Within PET-MAD-S 1.6 (machine-learned potential), a neutral Pd self-interstitial in cubic PdAu7 (Fm-3m, no. 225) (Pd-rich limit, 32-atom supercell) is found to have a formation energy of 3.48 eV.
A neutral Zn antisite on the Te site in rhombohedral ordered Hg0.4Zn0.6Se0.8Te0.2 (R3m, no. 160) (40-atom simulation cell, with respect to the elemental phases) was studied in r2SCAN+D4, where its formation energy equals 3.54 eV.
Within r²SCAN, a neutral N vacancy (site 2 of 4) in YScN2 (P2/m) (24-atom cell, from the pure elements) is found to have a formation energy of 3.72 eV.
The neutral Cu vacancy in orthorhombic SrYCuS3 (Cmcm, no. 63) (36-atom simulation cell, with respect to the elemental phases) was studied in HSE (remark: doubtful: it includes the strain energy of another functional's geometry), where its formation energy equals 1.95 eV.
Within r²SCAN, a neutral Se vacancy in Cd3Zn3S4Se2 (P-4m2) (24-atom cell, from the pure elements) is found to have a formation energy of 3.04 eV.
A neutral Au-on-Sn antisite in Zr6AuSn2 (P31m) (27-atom cell, from the pure elements) was studied in SCAN+rVV10 (remark: doubtful: it includes the strain energy of another functional's geometry), where its formation energy equals 0.74 eV.
A neutral Cu antisite on the Au site in triclinic AuCuSn3 (P-1, no. 2) (30-atom simulation cell, with respect to the elemental phases) was studied in GGA-PBEsol, where its formation energy equals 0.53 eV.
Within MACE-MPA-0 (machine-learned potential), a neutral As-on-P antisite (next to 4 B) in AlB2P2As (P21) (48-atom cell, from the pure elements) is found to have a formation energy of 0.44 eV.
A neutral Pt vacancy (next to 1 Pt and 7 Sn) in Pt3Sn4 (R-3m) (28-atom cell, Sn-rich) was studied in MS1 (remark: doubtful: it includes the strain energy of another functional's geometry), where its formation energy equals 0.69 eV.
Within rev-vdW-DF2, a neutral Ag antisite on the Au site (next to 3 Ag, 7 Au and 2 Pt) in orthorhombic PtAu4Ag (Cmc21, no. 36) (36-atom simulation cell, with respect to the elemental phases) (remark: doubtful: it includes the strain energy of another functional's geometry) is found to have a formation energy of -0.06 eV.
Within GGA-PBEsol, the neutral O vacancy (site 3 of 3) in orthorhombic BiGaO3 (Pmc21, no. 26) (30-atom simulation cell, with respect to the elemental phases) is found to have a formation energy of 3.90 eV.
Within r2SCAN+SOC, a neutral Si-on-Mo antisite (site 2 of 4) in W2Mo4C5Si (P3m1) (48-atom cell, from the pure elements) (remark: doubtful: it includes the strain energy of another functional's geometry) is found to have a formation energy of 3.93 eV.
Within DFT-LDA, a neutral B vacancy (site 4 of 4) in GaB2P3 (Cm) (24-atom cell, from the pure elements) (remark: doubtful: it includes the strain energy of another functional's geometry) is found to have a formation energy of 2.08 eV.
Within PET-OMat-S (machine-learned potential), a neutral Te antisite on the Mo site (next to 5 S and 1 Te) in monoclinic ordered W0.5Mo0.5S1.5Te0.5 (Pm, no. 6) (24-atom simulation cell, with respect to the elemental phases) (remark: doubtful: it includes the strain energy of another functional's geometry) is found to have a formation energy of 5.89 eV.
Within HSE, a neutral Ga-on-Si antisite (4-fold site) in Ba2GaAl4Si3 (P-4m2) (40-atom cell, from the pure elements) (remark: doubtful: it includes the strain energy of another functional's geometry) is found to have a formation energy of -0.47 eV.
Within WC, a neutral Sr self-interstitial in tetragonal SrGa6 (P4/mmm, no. 123) (Sr-rich limit, 28-atom supercell) (remark: doubtful: it includes the strain energy of another functional's geometry) is found to have a formation energy of 2.91 eV.
Within SevenNet-l3i5+D3(BJ) (machine-learned potential), a neutral Ga vacancy in Zn3GaAlN4 (Cc) (36-atom cell, from the pure elements) is found to have a formation energy of 6.02 eV.
Within SevenNet-l3i5 (machine-learned potential), a neutral P antisite on the Ga site in tetragonal ordered Ga0.5Al0.5P0.5Sb0.5 (P-4m2, no. 115) (32-atom simulation cell, with respect to the elemental phases) is found to have a formation energy of 1.57 eV.
Within PET-OMat-S (machine-learned potential), a neutral B vacancy (site 1 of 4) in B2NP (R3m) (32-atom cell, from the pure elements) is found to have a formation energy of 2.99 eV.
The neutral Pt vacancy (next to 4 Cr and 8 Pt) in tetragonal CrPt6Ga (P4/mmm, no. 123) (32-atom simulation cell, with respect to the elemental phases) was studied in PET-OMat-S (machine-learned potential), where its formation energy equals 1.54 eV.
A neutral O vacancy in BaSnO3 (R-3) (40-atom cell, from the pure elements) was studied in r²SCAN, where its formation energy equals 4.24 eV.
A neutral B interstitial in tetragonal ScPd14Zn (P4/mmm, no. 123) (32-atom simulation cell, with respect to the elemental phases) was studied in r2SCAN+SOC (remark: doubtful: it includes the strain energy of another functional's geometry), where its formation energy equals -1.00 eV.
Within MACE-MPA-0 (machine-learned potential), the neutral Zn vacancy (site 6 of 7) in trigonal ordered Cd0.125Zn0.875O (P3m1, no. 156) (64-atom simulation cell, with respect to the elemental phases) is found to have a formation energy of 4.18 eV.
The neutral Zr vacancy in tetragonal ZrPd2 (I4/mmm, no. 139) (Pd-rich limit, 27-atom supercell) was studied in PET-OMAD-S (machine-learned potential), where its formation energy equals 1.58 eV.